crystal	symmetry	system	method	result
AsGa7P6	R3m, No. 160	-	PBEsol	lowest optical phonon at the zone centre (negative if imaginary) 41.83 cm⁻¹
Li2NaRh3Sn3Zr3	Imm2, No. 44	at 3 GPa	HSE06	lowest optical phonon at the zone centre (negative if imaginary) 105.6 cm⁻¹
Al2CuNi	I-4m2, No. 119	-	HSE06	lowest optical phonon at the zone centre (negative if imaginary) 164.5 cm⁻¹
AgCu2O4Sb	I-42m, No. 121	-	PBEsol	lowest optical phonon at the zone centre (negative if imaginary) -75.41 cm⁻¹
ordered Mg0.5Cd0.25Hg0.25Te	I-4, No. 82	-	PBEsol+D3	lowest optical phonon at the zone centre (negative if imaginary) 25.04 cm⁻¹
As2SnZn	R3m, No. 160	-	LDA	lowest optical phonon at the zone centre (negative if imaginary) 46.87 cm⁻¹
Na2SnTeO6	R3	-2% uniaxial strain along [0001]	PBEsol	lowest optical phonon at the zone centre (negative if imaginary) 140.7 cm⁻¹; mean electronic relative permittivity 3.386; long-wavelength refractive index (mean over directions) 1.840; birefringence (extraordinary less ordinary index) -0.229
AlHf2Pt3	R-3m, No. 166	-	MACE-MPA-0 (machine-learned potential)	lowest optical phonon at the zone centre (negative if imaginary) -45.05 cm⁻¹